As measured, MnO2 (pyrolusite, P42/mnm) has a formation enthalpy of -520.03 kJ/mol (298 K).
Task: estimate the HSE06 hybrid DFT result for MnO2 (I4/m).
Answer: heat of formation -1.63 eV/atom

Q: What does r2SCAN meta-GGA give for Ti3Pt5 (Ibam)?
A: The heat of formation is -1.02 eV/atom.

Task: estimate the r2SCAN meta-GGA result for WCuSi (P4/nmm, #129).
Answer: heat of formation -0.10 eV/atom

Task: estimate the r2SCAN+rVV10 result for YCu$_5$S$_4$ (P-3m1, #164).
Answer: heat of formation -0.67 eV/atom

Q: What does r2SCAN+rVV10 give for Ge$_5$OSe$_4$ (P2$_1$/c, #14)?
A: The heat of formation is -0.41 eV/atom.

Q: What does r2SCAN+rVV10 give for CrTa$_{19}$Nb$_4$S$_{16}$ (Pm, #6)?
A: The heat of formation is -0.86 eV/atom.

Task: estimate the r2SCAN+rVV10 result for ScMn2Si2 (I4/mmm).
Answer: heat of formation -0.60 eV/atom

Task: estimate the r2SCAN meta-GGA result for HfV$_6$Rh (Pm, #6).
Answer: heat of formation -0.14 eV/atom

Task: estimate the r2SCAN meta-GGA result for Fe$_4$Ni$_2$Pt (Cmmm, #65).
Answer: heat of formation -0.16 eV/atom

Q: What does r2SCAN+U give for Rb$_3$LiMn$_2$ScF$_{11}$ (C2/m, #12)?
A: The heat of formation is -3.32 eV/atom.

Task: estimate the r2SCAN meta-GGA result for ZrTi$_2$N$_4$ (P4$_1$22, #91).
Answer: heat of formation -1.59 eV/atom

Q: What does r2SCAN meta-GGA give for Li4Fe4GeAs3 (P4mm)?
A: The heat of formation is -0.41 eV/atom.

Task: estimate the r2SCANh result for AlBe2AgS4 (#7).
Answer: heat of formation -1.05 eV/atom

Q: What does r2SCAN meta-GGA give for Rh$_3$V$_2$O$_{10}$ (P4$_2$/mnm, #136)?
A: The heat of formation is -1.66 eV/atom.

Task: estimate the DFT-LDA result for Co$_5$Ga$_8$ (I-43m, #217).
Answer: heat of formation -0.20 eV/atom

Task: estimate the r2SCAN meta-GGA result for LaNbSn2 (Cmcm).
Answer: heat of formation -0.53 eV/atom

Q: What does r2SCAN+rVV10 give for V$_3$Te$_2$Se (Pmmn, #59)?
A: The heat of formation is -0.76 eV/atom.

Q: What does r2SCAN+rVV10 give for Zn$_3$O$_2$(CO$_3$) (C2, #5) (NM calculation)?
A: The heat of formation is -1.54 eV/atom.

Q: What does r2SCAN meta-GGA give for Ti$_2$RhCu$_2$Ge$_2$Si$_2$ (P4mm, #99)?
A: The heat of formation is -0.42 eV/atom.

Task: estimate the r2SCAN+rVV10 result for SiO(NO$_3$)$_2$ (Fmmm, #69).
Answer: heat of formation -0.86 eV/atom

Q: What does r2SCAN+rVV10 give for GeWTe$_3$ (Pnma, #62)?
A: The heat of formation is 0.01 eV/atom.

Q: What does r2SCAN+rVV10 give for AgPtSe2 (P21/m)?
A: The heat of formation is -0.30 eV/atom.

Q: What does r2SCAN meta-GGA give for Ag$_2$GaAlO$_4$ (C2/c, #15)?
A: The heat of formation is -1.80 eV/atom.

Task: estimate the r2SCAN+rVV10 result for AuSnF$_3$ (P3, #143).
Answer: heat of formation -1.95 eV/atom

Q: What does r2SCAN meta-GGA give for La5Ti4N10 (I4/mmm)?
A: The heat of formation is -1.71 eV/atom.

Task: estimate the r2SCAN meta-GGA result for CeVO$_4$ (C2/m, #12).
Answer: heat of formation -3.09 eV/atom

Task: estimate the r2SCAN+rVV10 result for InSnGeN$_3$ (Pmn2$_1$, #31) (NM calculation).
Answer: heat of formation -0.08 eV/atom

Task: estimate the r2SCAN meta-GGA result for MgAl$_2$SiN$_4$ (Pmn2$_1$, #31).
Answer: heat of formation -1.50 eV/atom

Measurements on TiFe2 (P63/mmc) find a formation enthalpy of -0.302 eV/atom.
Q: What does r2SCAN meta-GGA give for C14 Laves phase TiFe$_2$ (P6$_3$/mmc, #194)?
A: The heat of formation is -0.21 eV/atom.

Task: estimate the r2SCAN+rVV10 result for Na$_3$PbSe (R-3m, #166).
Answer: heat of formation -0.81 eV/atom

Task: estimate the r2SCAN meta-GGA result for Sr$_2$Y$_2$CP$_2$ (C2/m, #12).
Answer: heat of formation -1.06 eV/atom

As measured, Bi2O3 (P21/c) has a formation enthalpy of -573.9 kJ/mol.
Q: What does r2SCAN meta-GGA give for Bi$_2$O$_3$ (P6$_2$, #171)?
A: The heat of formation is -1.11 eV/atom.